{"compound": "an N vacancy with added F near the interface of SiO2 on the polar faces of GaN", "system": "1.3 Å into the GaN from interface 1, the Ga face, (0001), of GaN against SiO2", "method": "r2SCAN", "remark": "one site in one model; the defect moves or rebonds away from this site; includes a wider rearrangement of the stack; a lower state of another sort isn't counted; its rebonding leaves an atom further out short of a bond; not checked against measurements", "binding energy of F relative to an interstitial F 4.9 Å into the GaN, E_F at the VBM of GaN (positive = bound) [eV]": 3.55}